With r²SCAN+rVV10, we obtain for Sc3Te2Se2(3 1 -1) (space group C2/m) an E_vac − E_F of 4.02 eV. With G₀W₀@r²SCAN, we obtain for GaCr2C (space group P6_3/mmc) a G0W0 electron lifetime at 2 eV of 4.9 fs, an inelastic mean free path of electrons at 2 eV from one-shot GW of 0.9 nm, an inelastic mean free path of electrons at 5 eV from one-shot GW of 0.5 nm, a τ_h at 2 eV (G₀W₀) of 4.4 fs and a hole λ_inel (2 eV, G₀W₀) of 1.0 nm. With r²SCAN+rVV10, we obtain for ordered Cd0.8Zn0.2S (space group R3m) a modulus of rigidity (G) of 18 GPa and a modulus of elasticity of 49 GPa. Calculations on Ca2Sr2P2O (space group I4/mmm) with r2SCAN meta-GGA yield a mass per unit volume of 3.37 g/cm3, an energy relative to competing phases of -78 meV/atom and an energy of cohesion of 4.41 eV atom⁻¹. With DFT (PBEsol), we obtain for Ti2NbSb (space group P4/mmm) a phonon-limited electrical resistivity at 300 K in the lowest-resistivity direction of 20.68 μΩ-cm, a ρ_max/ρ_min over crystal directions of 1.39, a resistivity due to phonon scattering at 77 K, calculated with Ziman's formula of 2.95 μΩ-cm, a phonon-limited (1/ρ)(dρ/dT) at T = 300 K of 0.380 % per K, a Drude relaxation time at 300 K of 12.6 fs and an unscreened plasma energy ħω_p calculated with the PBEsol functional of 3.90 eV. Calculations on Cr2Ba3Se6 (space group R-3c) with r2SCAN meta-GGA yield an E_form of -1.66 eV atom⁻¹. With HSE06 hybrid DFT, we obtain for RbNaTiO3 (space group C2/c) a calculated energy band gap of 5.38 eV. With strained cells' stresses (r²SCAN+rVV10), we obtain for Cu3Y7Te12 (space group P1) an input longitudinal modulus for the AMSET calculation of 72 GPa. With r²SCAN, with independent particles, we obtain for ScOs3B2 (space group P6/mmm) a film extinction coefficient at 365 nm of 2.77 and a film RI at 365 nm of 2.86. Calculations on Mn2GeO4 (space group Pnma) with r²SCAN+U yield a maximum local magnetic moment of 4.26 μB, a magnetization of 0.00 T and a magnetic energy difference ΔE = E_other − E_FM (lowest-energy other order) of -21 meV per magnetic atom. Calculations on CdGeP2 chalcopyrite with r²SCAN+rVV10 yield a mass per unit volume of 4.62 g/cm3, an energy relative to competing phases of -24 meV/atom and an energy of cohesion of 3.28 eV atom⁻¹. As measured, CdGeP2 (I-42d) has a density of 4.48 g/cm³ (chalcopyrite). Calculations on NaS2 (space group I-42d) with r2SCAN meta-GGA yield an E_form of -0.71 eV atom⁻¹. In the lab, NaS2 (I-42d) shows a formation enthalpy of -49.2 kcal/mol, or -0.711 eV/atom (298 K). With r2SCAN meta-GGA, we obtain for BeZn3S4 (space group P-43m) a net magnetic moment μ of 0.00 μ_B/atom. With r²SCAN+rVV10, we obtain for the (021) surface of AgPS3 (space group C2/m) (remark: perhaps lowered by a distortion) a surface energy γ of 0.28 J/m2. Calculations on Zn5Te4S (space group I-4) (temperature: 900, bands: hse06, carriers: electrons, doping: 19) with r²SCAN's bands fitted to HSE06's (with spin-orbit coupling) yield a HSE06+SOC band gap of the bands used of 2.05 eV. Calculations on SrZnGe (space group P-6m2) with r²SCAN, from the Fermi surface yield a directionally averaged Drude plasma energy of 2.71 eV.